First-principles data

We ran r2SCAN+rVV10 on Sn3SbTe2(010) surface in No. 71 and found that its E_surf is 0.4 J/m2.

We ran r²SCAN on the (10-12) surface of YTc2 intermetallic in No. 194 and found that its E_surf is 2.0 J/m2.

We ran r²SCAN on the (110) surface of Nb3O7F in Pmmn and found that its E_surf is 0.7 J/m2.

We ran r2SCAN+rVV10 on the (101) surface of CsKNaAlH2F4 in I-4m2 and found that its E_surf is 0.5 J/m2.

We ran r2SCAN+rVV10 on the (130) surface of cesium rubidium bismuth telluride Cs2RbBiTe3 in No. 62 and found that its E_surf is 0.3 J/m2.

We ran r²SCAN on the (201) surface of Ta8MoGa2Sn intermetallic in No. 131 and found that its E_surf is 2.4 J/m2.

When the (331) surface of TaNiGa intermetallic in No. 216 (without spin polarization) is calculated with r²SCAN (remark: may be polar), the E_surf is 2.7 J/m2.

We ran r²SCAN on Y4As3Se(100) surface in No. 221 and found that its E_surf is 0.7 J/m2.

When the (01-13) surface of LiTi2CO2 in P-3m1 is calculated with r²SCAN, the E_surf is 1.2 J/m2.

We ran r²SCAN on TiSi15C16(01-11) surface in No. 156 (remark: may be polar) and found that its E_surf is 3.3 J/m2.

We ran r²SCAN on the (10-14) surface of mercury titanate (HgTiO3) in No. 148 and found that its E_surf is 0.6 J/m2.

We ran r²SCAN on RuSb2Te(110) surface in No. 14 (remark: may be polar) and found that its E_surf is 1.0 J/m2.

When Cu2ZnGaSi2P3S3(0001) surface in No. 144 is calculated with r2SCAN+rVV10, the E_surf is 1.0 J/m2.

We ran r2SCAN+U on the (101) surface of Mn2GeO4 in Pbam and found that its E_surf is 1.0 J/m2.

When the (110) surface of BeGeAs2 in I-42d is calculated with r2SCAN+rVV10, the E_surf is 1.1 J/m2.

We ran r²SCAN on the (10-14) surface of Y8ZnHf7N16 in R-3m and found that its E_surf is 1.4 J/m2.

When the (001) surface of niobium vanadium boride NbVB2 in No. 38 is calculated with r²SCAN, the E_surf is 3.6 J/m2.

When the (100) surface of yttrium cobalt nitride YCoN in No. 131 is calculated with r²SCAN, the E_surf is 1.9 J/m2.

When cubic spinel zinc thioaluminate(311) surface is calculated with r²SCAN, the E_surf is 0.7 J/m2.

We ran r²SCAN on the (10-12) surface of scandium hafnium phosphide Sc4HfP5 in No. 194 and found that its E_surf is 1.4 J/m2.

When the (201) surface of Nb6IrAl intermetallic in No. 200 is calculated with r²SCAN, the E_surf is 2.5 J/m2.

When the (100) surface of osmium platinum phosphide OsPtP4 in No. 14 is calculated with r²SCAN (remark: perhaps lowered by a distortion), the E_surf is 1.1 J/m2.

When VMn7Co4Zn2Ga2(210) surface in No. 111 is calculated with r²SCAN, the E_surf is 2.1 J/m2.

When Cs6Ta5ReOCl4F30(141) surface in No. 1 is calculated with r2SCAN+rVV10, the E_surf is 0.2 J/m2.

We ran r2SCAN+rVV10 on the (0001) surface of potassium titanium bismuth telluride K3Ti3Bi5Te in No. 187 and found that its E_surf is 0.2 J/m2.

When PtSiP4(100) surface in No. 14 is calculated with r²SCAN (remark: may be polar), the E_surf is 1.0 J/m2.

When Zn2Si5O12(100) surface in No. 4 is calculated with r²SCAN, the E_surf is 0.9 J/m2.

We ran r²SCAN on Si12C13P(321) surface in No. 82 and found that its E_surf is 3.5 J/m2.

When the (100) surface of strontium osmium rhodium boride SrOs3RhB4 in No. 7 is calculated with r²SCAN, the E_surf is 2.0 J/m2.

We ran r²SCAN on the (10-10) surface of hafnium niobium carbide HfNb3C4 in No. 164 and found that its E_surf is 2.3 J/m2.

When the (112) surface of Pd6ZnBi intermetallic in No. 123 is calculated with r²SCAN, the E_surf is 1.2 J/m2.

When Cd4SiAs4(011) surface in No. 4 is calculated with r2SCAN+rVV10 (remark: perhaps lowered by a distortion), the E_surf is 0.6 J/m2.